* Ra₃AlO₅ [I4/mcm]: r2SCAN meta-GGA D(EF) 0.48 per eV per atom
* Ca₂AuP [P2₁/m]: r2SCAN meta-GGA pressure coefficient of the band gap dE_g/dP -19.2 meV/GPa, calculated V(dE_g/dV) 1.10 eV, calculated aV (lowest direct gap) 1.75 eV, B 57.2 GPa
* Ba₂Au₂Ga [C2/m]: r2SCAN meta-GGA plasma frequency ωp 2.35 eV, √⟨v_F²⟩ 3.29 ×10⁵ m/s, ρλ 32.9 ×10⁻¹⁶ Ω m², ωp,min 1.68 eV, largest principal value of ωp 2.77 eV, product of resistivity and electron mean free path along the most favourable axis 28.1 ×10⁻¹⁶ Ω m²
* SrMg₄Au₂ [P4₂/mnm]: r2SCAN meta-GGA strontium electric field gradient (Vzz) -1.12 ×10²¹ V/m², asymmetry parameter of the electric field gradient at Sr 0.18, magnitude of the Sr quadrupole coupling constant 8.29 MHz, max. NQR freq. (Sr) 1.38 MHz, magnesium electric field gradient (Vzz) 1.08 ×10²¹ V/m², asymmetry parameter of the electric field gradient at Mg 0.66
* Ta4Cr [I4/m]: r2SCAN meta-GGA bulk modulus 210 GPa
* VBO₄ [I4̄]: r2SCAN meta-GGA E_form -2.49 eV per atom
* KCeON [R3m]: r2SCAN meta-GGA n(K 3p) per atom summed over filled states 5.9, occupied K 3p band centre relative to the VBM -13.75 eV, n(Ce 5d) per atom summed over filled states 1.7, occupied Ce 5d band centre relative to the VBM -2.19 eV, n(Ce 4f) per atom summed over filled states 1.0, occupied Ce 4f band centre relative to the VBM -0.74 eV
* C18H30CdN4O6S2 [P-1]: r2SCAN+rVV10 pressure coefficient of the band gap dE_g/dP -65.4 meV/GPa, calculated V(dE_g/dV) 0.96 eV, calculated aV (lowest direct gap) 1.09 eV, B 14.7 GPa
* Sc3RuCu2 [P4/mmm]: r2SCAN meta-GGA bare Drude plasma energy 5.32 eV, lowest bare plasma energy over all polarisations 5.11 eV, ħω of the lowest plasmon 12.83 eV, total solar absorptance of an opaque surface 43 %, luminous transmittance of a 10 nm thick film 32 %, energy width ΔE of the hyperbolic window 0.00 eV
* MgRu₂Ge₂ [P4/mbm]: r2SCAN meta-GGA plasma frequency ωp 4.31 eV, √⟨v_F²⟩ 5.53 ×10⁵ m/s, ρλ 15.1 ×10⁻¹⁶ Ω m², ωp,min 4.09 eV, largest principal value of ωp 4.72 eV, product of resistivity and electron mean free path along the most favourable axis 12.6 ×10⁻¹⁶ Ω m²
* Mg3Pd4Bi [R-3m]: r2SCAN meta-GGA plasma frequency ωp 4.90 eV, √⟨v_F²⟩ 7.32 ×10⁵ m/s, ρλ 16.0 ×10⁻¹⁶ Ω m², ωp,min 4.29 eV, largest principal value of ωp 5.18 eV, product of resistivity and electron mean free path along the most favourable axis 14.5 ×10⁻¹⁶ Ω m²
* La₂Pd₃Ag₆ [P6̄2m]: r2SCAN meta-GGA n(La 5d) per atom summed over filled states 1.9, EF-referenced center of mass of the occupied La 5d partial DOS -2.39 eV, n(La 4f) per atom summed over filled states 0.2, EF-referenced center of mass of the occupied La 4f partial DOS -2.09 eV, n(Pd 4d) per atom summed over filled states 9.4, EF-referenced center of mass of the occupied Pd 4d partial DOS -2.71 eV
* BaSrAuGe₂Si [Fmmm]: r2SCAN meta-GGA average interband dielectric loss factor ε″ over the 800–2500 nm band 19
* Ba₅Si₈O₂₁ [C2/c]: r2SCAN meta-GGA mean Bader basin volume V_Bader of Ba 25.8 Å3, mean Bader basin volume V_Bader of Si 2.8 Å3, mean Bader basin volume V_Bader of O 18.0 Å3
* Ba₂La₂NiTe₂O₁₂ [R3̄]: HSE06 hybrid DFT calculated Eg^dir 4.64 eV, calculated electronic band gap Eg with SOC included 4.64 eV
* Ca₂Mg₃Pt₂ [C2/m]: r2SCAN meta-GGA D(EF) 0.47 per eV per atom
* Tl₅Sn₃Br₁₂ [P6̄2m]: r2SCAN+rVV10 bulk resistivity times mean free path along the axis where the product is largest 286 ×10⁻¹⁶ Ω m²
* SiTe2 [Ibam]: r2SCAN+rVV10 calculated Eg^dir 0.43 eV, calculated electronic band gap Eg with SOC included 0.22 eV
* Y2PdSn [P21/m]: r2SCAN meta-GGA imaginary dielectric function ε2 (interband only) at 0.5 eV 34, imaginary dielectric function ε2 (interband only) at 0.75 eV 28, imaginary dielectric function ε2 (interband only) at 1 eV 36, imaginary dielectric function ε2 (interband only) at 1.25 eV 28, imaginary dielectric function ε2 (interband only) at 1.5 eV 24, imaginary dielectric function ε2 (interband only) at 2 eV 17
* V₂O₃F₃ [P1]: r2SCAN+U energy above the convex hull 13 meV atom⁻¹, density 3.46 g/cc
* Rb₃Na(TeO₃)₂ [P3̄m1]: r2SCAN meta-GGA effective mass of electrons in the (001) plane 0.93 m0, electron effective mass along [001] 1.7 m0
* Zr₃CoAl₃Sn₂ [P6̄2m]: r2SCAN meta-GGA imaginary dielectric function ε2 (interband only) at 3 eV 18, imaginary dielectric function ε2 (interband only) at 5 eV 13
* LiTl3Np2Te6 [C2/m]: r2SCAN+rVV10 spacing between the uppermost valence band and the next one of like spin 0.18 eV
* AgSiTeO₆ [C2/c]: r2SCAN meta-GGA bulk modulus divided by modulus of rigidity 2.31, compressional wave velocity 5.86 km/s, shear sound velocity 3.07 km/s, Debye-averaged speed of sound 3.43 km/s, Debye temperature 455 K, κph,min 1.3 W/(m K)